{"formula": "ordered Mo0.5W0.5Pt3Cu2", "sg": "#139", "xc": "SevenNet-0 (machine-learned potential)", "B_0 [GPa]": 230}
{"formula": "Nb4CoIr3Pb4", "sg": "#215", "xc": "HISS", "B_0 [GPa]": 185}
{"formula": "MgZr3Pt2PdAl2", "sg": "#38", "xc": "DFT-PBEsol", "B_0 [GPa]": 145}
{"formula": "ordered CuZn0.5Hg1.5BSe4", "sg": "#5", "xc": "MACE-MPA-0 (machine-learned potential)", "B_0 [GPa]": 59}